formula  space group  case  functional  remark  result
Ca2TlIO6  R3  -  r²SCAN  -  lowest q = 0 optical phonon frequency ν_opt (minus sign if imaginary) 66.06 cm⁻¹; average ε_∞ 3.811; orientationally averaged refractive index in the long-wavelength limit 1.952
Zr2VB4  Immm  -2.4% biaxial strain in the (001) plane  GGA-PBEsol  -  lowest q = 0 optical phonon frequency ν_opt (minus sign if imaginary) 177.7 cm⁻¹
Co4CuAgAl2  Cmmm  -  HSE  -  lowest q = 0 optical phonon frequency ν_opt (minus sign if imaginary) 88.63 cm⁻¹
Hf3ZrN4  P4/mmm  -  MACE-MPA-0 (machine-learned potential)  -  lowest q = 0 optical phonon frequency ν_opt (minus sign if imaginary) 82.05 cm⁻¹
Cd5S4Te  P3m1  on the lattice of Hg5S4Te  GGA-PBEsol  -  lowest q = 0 optical phonon frequency ν_opt (minus sign if imaginary) 15.09 cm⁻¹
SrCo2B2N  I4/mmm  at 5 GPa  GGA-PBEsol  -  lowest q = 0 optical phonon frequency ν_opt (minus sign if imaginary) 165.9 cm⁻¹
Si5GeSn4  R3m  at 4 GPa  MACE-MPA-0 (machine-learned potential)  -  lowest q = 0 optical phonon frequency ν_opt (minus sign if imaginary) 35.60 cm⁻¹
TiV2Si2  P4/mbm  -  GGA-PBEsol  -  lowest q = 0 optical phonon frequency ν_opt (minus sign if imaginary) 120.7 cm⁻¹; ρ_ab (phonon-limited, 300 K) 44.44 μΩ cm; phonon resistivity ρ_ph parallel to c at T = 300 K 29.93 μΩ cm; e-ph coupling constant 0.202; electronic mean free path ℓ at 300 K 7.527 nm
Pb3SnSTe3  R3m  -2% uniaxial strain along [0001]  r²SCAN  -  lowest q = 0 optical phonon frequency ν_opt (minus sign if imaginary) -29.01 cm⁻¹
CdPbF6  R-3  -  HSE  doubtful: it relaxed to a cell whose proportions differ from the given one's by over 8%  lowest q = 0 optical phonon frequency ν_opt (minus sign if imaginary) 69.75 cm⁻¹
SnZrGe2O7  C2  -  HSE  -  lowest q = 0 optical phonon frequency ν_opt (minus sign if imaginary) -37.30 cm⁻¹
NaAlPb2O6  R3  -  r²SCAN  -  lowest q = 0 optical phonon frequency ν_opt (minus sign if imaginary) 125.0 cm⁻¹